DFT results

| compound | symmetry | method | remark | result |
|---|---|---|---|---|
| Fe5Li5O24Si7 | P1, #1 | r2SCAN+U shifted to the HSE06 gap | - | photon energy at which the direct absorption coefficient reaches 1 μm⁻¹ 4.57 eV; calculated absorption onset energy minus bandgap 0.40 eV; photon energy at which the direct absorption coefficient reaches 10 μm⁻¹ 4.86 eV; direct-transition absorption coefficient α(589 nm) 0.00 per μm; theoretical maximum power conversion efficiency of a 0.5 μm thick solar cell from direct absorption 0.0 % |
| thallium ruthenium oxide Tl6RuO6 | R-3, #148 | r²SCAN | - | O 2p electron count per atom (filled states) 4.8; occupied O 2p band center relative to the Fermi level -3.16 eV |
| barium iridium tin germanide BaIrSn2Ge | I4mm, #107 | r²SCAN | - | elastic stiffness C11 124 GPa; elastic stiffness C12 41.9 GPa; elastic stiffness C13 49.6 GPa; elastic stiffness C33 122 GPa; elastic stiffness C44 35.1 GPa; elastic stiffness C66 40.1 GPa |
| gold iridium telluride AuIrTe2 | R-3m, #166 | r2SCAN+rVV10 shifted to the HSE06 gap | - | calculated absorption onset energy minus bandgap 1.21 eV; photon energy at which the direct absorption coefficient reaches 10 μm⁻¹ 2.03 eV; direct-transition absorption coefficient α(589 nm) 15 per μm; theoretical maximum power conversion efficiency of a 0.5 μm thick solar cell from direct absorption 6.2 % |
| LiPmSe2 | R-3m | r2SCAN shifted to the HSE06 gap | - | static refractive index n(0) 2.49; optical dielectric constant 6.19; RI at 589 nm 2.68; static electronic birefringence 0.107; Δn(589 nm) 0.142; photon energy at which the direct absorption coefficient reaches 1 μm⁻¹ 3.24 eV |
| intermetallic Hf2Be2Tl | Cmmm, #65 | r²SCAN | - | number of electrons per f.u. not assigned to any atom 1.58 |
| IK5O6 | C2/m, #12 | r2SCAN shifted to the HSE06 gap | - | photon energy at which the direct absorption coefficient reaches 1 μm⁻¹ 4.41 eV; calculated absorption onset energy minus bandgap 0.86 eV; photon energy at which the direct absorption coefficient reaches 10 μm⁻¹ 5.11 eV; direct-transition absorption coefficient α(589 nm) 0.00 per μm; theoretical maximum power conversion efficiency of a 0.5 μm thick solar cell from direct absorption 0.0 % |
| intermetallic VNi4Zn3 | P4/mmm, #123 | r²SCAN | - | bulk modulus B 182 GPa |
| thallium copper nickel fluoride Tl3Cu2NiF9 | P-3m1, #164 | r2SCAN+U | - | shortest Cu–F bond length 2.03 Å; shortest Ni–F bond length 2.04 Å; shortest Tl–F bond length 2.88 Å |
| Ge2Lu2O7 | C2/m, #12 | GW (G0W0@r2SCAN) | - | calculated bandgap 6.6 eV |
| sodium lithium ruthenium oxide Na3LiRu2O6 | C2/m, #12 | r²SCAN | - | CBM effective mass 13.00 m_0 |
| H3KNO3P | P21/c, #14 | r²SCAN | - | elastic stiffness C44 22.1 GPa; elastic stiffness C55 21.4 GPa; elastic stiffness C66 16.2 GPa; elastic stiffness C15 1.5 GPa; elastic stiffness C25 0.7 GPa; elastic stiffness C35 1.1 GPa |
| Y2Ru4IrB4 | Fmmm | r²SCAN | metallic, and in good metals electrons carry most of the heat | ratio of bulk modulus to shear modulus 2.31; longitudinal sound velocity vL 5.97 km/s; shear-wave speed cs 3.13 km/s; average elastic wave velocity vm 3.50 km/s; Debye temperature θD 436 K; amorphous limit of the lattice thermal conductivity 1.2 W/m-K |
| intermetallic Mg4Cu2In5 | P2/m, #10 | r²SCAN | - | calculated bandgap 0.0 eV |
| scandium nickel germanide Sc3NiGe2 | Pnma, #62 | r²SCAN | - | Ge 4p electron count per atom (filled states) 3.5; occupied Ge 4p band center relative to the Fermi level -2.54 eV |
| BLaMn2Si2 | P4/mmm, #123 | r²SCAN | - | mean net atomic charge of La from Bader analysis 1.46 e; mean net atomic charge of Mn from Bader analysis 0.51 e; mean net atomic charge of Si from Bader analysis -0.78 e; mean net atomic charge of B from Bader analysis -0.91 e |